Simulation summary

triclinic Al$_5$InGa$_6$O$_{18}$ [P1] | LDA (remark: doubtful: it includes the strain energy of another functional's geometry) | InGaO$_3$–AlGaO$_3$ mixing energy (P61 endmembers as reference) 8.383 meV atom⁻¹